Compound & Case & Theory & Remark & Result \\
\hline
reaction Ru(dmbd)(CO)2* → Ru(dmbd)(CO)* + CO* on Al/Ru-terminated RuAl(110) & dmbd: 2,3-dimethylbutadiene & harmonic transition-state theory on RPBE//rev-vdW-DF2 & - & log10 of the forward rate constant in s⁻¹ at 200 °C 11.5; log10 of the forward rate constant in s⁻¹ at 300 °C 11.8; log10 of the forward rate constant in s⁻¹ at 400 °C 12.1; base-10 logarithm of the per-site reverse rate constant in s⁻¹ at 300 °C and unit coverages 4.9 \\
the reaction Rh(acac)(CO)2* → Rh(CH3C(O)CHC(CH2)O)(CO)2* + H* on Rh(211) precovered with 7.3 CO per nm² & 1.78 nm² cell, acac: acetylacetonate & harmonic transition-state theory on rev-vdW-DF2 & this method missed its lab check on clean surfaces' barriers; the barrier may be too high, as the path starts above the reactants' lowest state; may be too fast, as any rise to the separated fragments isn't counted & log10 of the forward rate constant in s⁻¹ at 200 °C 7.3; log10 of the forward rate constant in s⁻¹ at 300 °C 8.2; log10 of the forward rate constant in s⁻¹ at 400 °C 8.7; decadic logarithm of the reactive sticking coefficient at 300 °C in the absence of blocking by the layer 0.0 \\
MoO$_2$Br$_2$* → MoO$_2$Br* + Br* on Mo(321) precovered with 12.6 NH/nm² & 1.11 nm² cell & harmonic transition-state theory on optB88-vdW//rev-vdW-DF2 & the same calculation in rev-vdW-DF2 missed its lab check on clean surfaces' barriers; it may split as it lands; a ligand has nearly left the adsorbed molecule; may be too fast, as any rise to the separated fragments isn't counted & log10 of the forward rate constant in s⁻¹ at 200 °C 11.4; log10 of the forward rate constant in s⁻¹ at 300 °C 11.6; log10 of the forward rate constant in s⁻¹ at 400 °C 11.7 \\
splitting of adsorbed MoI$_4$ into adsorbed MoI$_3$ and one iodine adatom on Si-terminated Mo$_3$Si(110) with silicon predeposited at an areal density of 8.9 atoms/nm² & 1.35 nm² cell & harmonic transition-state theory on RPBE//rev-vdW-DF2 & may be too fast, as any rise to the separated fragments isn't counted & log10 of the forward rate constant in s⁻¹ at 200 °C 11.3; log10 of the forward rate constant in s⁻¹ at 300 °C 11.5; log10 of the forward rate constant in s⁻¹ at 400 °C 11.6; log10 of the reactive sticking coefficient at 300 °C -0.8 \\
Ir(acac)(CO)$_2$* → Ir(CO)$_2$* + acac* (acac = acetylacetonate) on Ir(111) with a preadsorbed CH$_3$ layer of 6.2 per nm² & 1.61 nm² cell, acac: acetylacetonate & harmonic transition-state theory on r2SCAN+rVV10//rev-vdW-DF2 & the same calculation in rev-vdW-DF2 missed its lab check on clean surfaces' barriers; DFT didn't follow the whole path; may be too fast, as any rise to the separated fragments isn't counted & log10 of the forward rate constant in s⁻¹ at 200 °C -6.0; log10 of the forward rate constant in s⁻¹ at 300 °C -2.7; log10 of the forward rate constant in s⁻¹ at 400 °C -0.3; decadic logarithm of the reactive sticking coefficient at 300 °C in the absence of blocking by the layer -2.2 \\
CH$_3$CH(CH$_3$)OH* → CH$_3$CH(CH$_2$)OH* + H* on Ru(0001) precovered with 4.9 C$_2$H$_5$/nm² & 1.02 nm² cell & harmonic transition-state theory on optB88-vdW//rev-vdW-DF2 & the same calculation in rev-vdW-DF2 missed its lab check on clean surfaces' barriers; the layer has a lower arrangement that the search missed; the search may have missed a lower arrangement of the layer; may be too fast, as any rise to the separated fragments isn't counted & log10 of the forward rate constant in s⁻¹ at 200 °C 3.2; log10 of the forward rate constant in s⁻¹ at 300 °C 4.8; log10 of the forward rate constant in s⁻¹ at 400 °C 5.9 \\
splitting of surface-bound SiF$_3$CH$_3$ into surface-bound SiF$_2$CH$_3$ and one fluorine adatom on the silicon/titanium-terminated (131) face of C54 TiSi$_2$ (a-axis shortest, c-axis longest) & - & harmonic transition-state theory on RPBE//rev-vdW-DF2 & DFT didn't follow the whole path & log10 of the forward rate constant in s⁻¹ at 200 °C 6.7; log10 of the forward rate constant in s⁻¹ at 300 °C 7.7; log10 of the forward rate constant in s⁻¹ at 400 °C 8.4; base-10 logarithm of the per-site reverse rate constant in s⁻¹ at 300 °C and unit coverages 1.1; log10 of the reactive sticking coefficient at 300 °C -7.0 \\
the reaction AlCl* → Al* + Cl* on Al/Rh-terminated RhAl(110) precovered with 5.9 Cl per nm² & 1.01 nm² cell & harmonic transition-state theory on rev-vdW-DF2 & this method missed its lab check on clean surfaces' barriers; an adsorbed state may be short-lived; only an estimate, as no saddle converged & log10 of the forward rate constant in s⁻¹ at 200 °C -2.9; log10 of the forward rate constant in s⁻¹ at 300 °C -0.2; log10 of the forward rate constant in s⁻¹ at 400 °C 1.6; base-10 logarithm of the per-site reverse rate constant in s⁻¹ at 300 °C and unit coverages 11.4 \\
splitting of chemisorbed NiI$_2$ into adsorbed NiI and an iodine adatom on Al-terminated NiAl(100) & - & harmonic transition-state theory on rev-vdW-DF2 & this method missed its lab check on barriers & log10 of the forward rate constant in s⁻¹ at 200 °C 12.0; log10 of the forward rate constant in s⁻¹ at 300 °C 12.0; log10 of the forward rate constant in s⁻¹ at 400 °C 12.1; base-10 logarithm of the per-site reverse rate constant in s⁻¹ at 300 °C and unit coverages 10.6 \\
the reaction WBr5* → WBr4* + Br* on Si-terminated tetragonal WSi2(112) precovered with 6.4 Cl per nm² & 1.24 nm² cell & harmonic transition-state theory on rev-vdW-DF2 & this method missed its lab check on clean surfaces' barriers; the surface itself rearranges; the layer rearranges into a higher form than its reference, and a lower one may exist; the layer has a lower arrangement that the search missed; may include a further rebuilding of the surface; may be too fast, as any rise to the separated fragments isn't counted & log10 of the forward rate constant in s⁻¹ at 200 °C 10.4; log10 of the forward rate constant in s⁻¹ at 300 °C 10.8; log10 of the forward rate constant in s⁻¹ at 400 °C 11.0 \\
the reaction MoF5* → MoF4* + F* on Si-terminated tetragonal MoSi2(112) precovered with 14.5 F per nm² & 1.24 nm² cell & harmonic transition-state theory on rev-vdW-DF2 & this method missed its lab check on clean surfaces' barriers; the surface itself rearranges; the layer rearranges into a lower form than its reference; an adsorbed state may be short-lived; it may split as it lands; the layer has a lower arrangement that the search missed; counts from the reactant's rearranged layer; the top may be too high, as its layer is in a higher form than the reactant's; may include a further rebuilding of the surface; may be too fast, as any rise to the separated fragments isn't counted & log10 of the forward rate constant in s⁻¹ at 200 °C -6.8; log10 of the forward rate constant in s⁻¹ at 300 °C -3.9; log10 of the forward rate constant in s⁻¹ at 400 °C -1.8 \\
Zr(CH$_3$)$_2$_ads + H_ads → Zr(CH$_3$)_ads + CH$_4$_ads on the Al-terminated D023-ZrAl$_3$(110) surface & - & harmonic transition-state theory on optB88-vdW//rev-vdW-DF2 & the same calculation in rev-vdW-DF2 missed its lab check on barriers; the saddle is only one stage's, and another may be higher; DFT didn't follow the whole path & log10 of the forward rate constant in s⁻¹ at 200 °C, per site at unit coverages 4.1; log10 of the forward rate constant in s⁻¹ at 300 °C, per site at unit coverages 5.8; log10 of the forward rate constant in s⁻¹ at 400 °C, per site at unit coverages 7.0; base-10 logarithm of the per-site reverse rate constant in s⁻¹ at 300 °C and unit coverages 4.8 \\
the reaction Cu(CH3C(O)CHC(CH2)O)(acac)* → Cu(acac)* + CH3C(O)CHC(CH2)O* on Al/Cu-terminated θ-CuAl2(101) & acac: acetylacetonate & harmonic transition-state theory on r2SCAN+rVV10//rev-vdW-DF2 & the same calculation in rev-vdW-DF2 missed its lab check on barriers; the saddle has no imaginary mode on a rigid slab; further bonds break past the saddle & log10 of the forward rate constant in s⁻¹ at 200 °C 12.4; log10 of the forward rate constant in s⁻¹ at 300 °C 12.4; log10 of the forward rate constant in s⁻¹ at 400 °C 12.4; base-10 logarithm of the per-site reverse rate constant in s⁻¹ at 300 °C and unit coverages 8.1 \\
reaction Ni(dmap)2* → Ni(CH3N(CH3)CH2C(CH3)O)(dmap)* + H* on Ni/Si-terminated NiSi(111) precovered with 2.6 N(CH3)2 per nm² & 1.54 nm² cell, dmap: 1-dimethylamino-2-propoxide & harmonic transition-state theory on r2SCAN+rVV10//rev-vdW-DF2 & the same calculation in rev-vdW-DF2 missed its lab check on clean surfaces' barriers; the layer rearranges into a higher form than its reference, and a lower one may exist; a lower path, on which other bonds change too, may exist; may be too fast, as any rise to the separated fragments isn't counted & log10 of the forward rate constant in s⁻¹ at 200 °C -6.8; log10 of the forward rate constant in s⁻¹ at 300 °C -3.3; log10 of the forward rate constant in s⁻¹ at 400 °C -0.8 \\
reaction TaCp2* + H* → Ta(Cp)* + CpH* on Si-terminated TaSi2(10-12) & - & harmonic transition-state theory on optB88-vdW//rev-vdW-DF2 & the same calculation in rev-vdW-DF2 missed its lab check on barriers; the saddle is only one stage's, and another may be higher; the barrier may be far too high, as the path may not begin at the reactant's lowest pose; DFT didn't follow the whole path & log10 of the forward rate constant in s⁻¹ at 200 °C, per site at unit coverages 2.7; log10 of the forward rate constant in s⁻¹ at 300 °C, per site at unit coverages 4.5; log10 of the forward rate constant in s⁻¹ at 400 °C, per site at unit coverages 5.8; base-10 logarithm of the per-site reverse rate constant in s⁻¹ at 300 °C and unit coverages -4.0 \\
reaction NiCl$_2$* + Al* → AlCl* + NiCl* on Al-terminated Ni$_2$Al$_3$(10$\bar{1}$1) & - & harmonic transition-state theory on rev-vdW-DF2 & this method missed its lab check on barriers; the saddle is only one stage's, and another may be higher; DFT didn't follow the whole path & log10 of the forward rate constant in s⁻¹ at 200 °C, per site at unit coverages 4.4; log10 of the forward rate constant in s⁻¹ at 300 °C, per site at unit coverages 5.8; log10 of the forward rate constant in s⁻¹ at 400 °C, per site at unit coverages 6.8; base-10 logarithm of the per-site reverse rate constant in s⁻¹ at 300 °C and unit coverages 6.2 \\
splitting of chemisorbed SiFI2 into adsorbed SiI2 and a fluorine adatom on Si-terminated Mo5Si3(110) & - & harmonic transition-state theory on r2SCAN+rVV10//rev-vdW-DF2 & the same calculation in rev-vdW-DF2 missed its lab check on barriers & log10 of the forward rate constant in s⁻¹ at 200 °C 5.6; log10 of the forward rate constant in s⁻¹ at 300 °C 6.8; log10 of the forward rate constant in s⁻¹ at 400 °C 7.6; base-10 logarithm of the per-site reverse rate constant in s⁻¹ at 300 °C and unit coverages 5.6 \\
the reaction Si2Cl6* → SiCl2SiCl3* + Cl* on Co/Si-terminated CoSi(100) precovered with 6.8 Cl per nm² & 1.17 nm² cell & harmonic transition-state theory on r2SCAN+rVV10//rev-vdW-DF2 & the same calculation in rev-vdW-DF2 missed its lab check on clean surfaces' barriers; the slab's lower magnetic state isn't used; may be too fast, as any rise to the separated fragments isn't counted & log10 of the forward rate constant in s⁻¹ at 200 °C -15.0; log10 of the forward rate constant in s⁻¹ at 300 °C -10.5; log10 of the forward rate constant in s⁻¹ at 400 °C -7.3; decadic logarithm of the reactive sticking coefficient at 300 °C in the absence of blocking by the layer -23.4 \\
reaction CH3* → CH2* + H* on Ni-terminated δ-Ni2Si(100) (axes b < a < c) precovered with 7.6 CH3 per nm² & 1.05 nm² cell & harmonic transition-state theory on rev-vdW-DF2 & this method missed its lab check on clean surfaces' barriers; the layer rearranges into a higher form than its reference, and a lower one may exist; the search may have missed a lower arrangement of the layer & log10 of the forward rate constant in s⁻¹ at 200 °C 7.8; log10 of the forward rate constant in s⁻¹ at 300 °C 8.7; log10 of the forward rate constant in s⁻¹ at 400 °C 9.3; base-10 logarithm of the per-site reverse rate constant in s⁻¹ at 300 °C and unit coverages 10.3 \\
reaction cyclo[C(CH3)CH2CH2CHCH]* → MeCpH* + H* on Hf/N-terminated HfN(100) & MeCpH: 1-methylcyclopentadiene & harmonic transition-state theory on optB88-vdW//rev-vdW-DF2 & the same calculation in rev-vdW-DF2 missed its lab check on barriers & log10 of the forward rate constant in s⁻¹ at 200 °C 2.4; log10 of the forward rate constant in s⁻¹ at 300 °C 4.4; log10 of the forward rate constant in s⁻¹ at 400 °C 5.8; base-10 logarithm of the per-site reverse rate constant in s⁻¹ at 300 °C and unit coverages 2.4 \\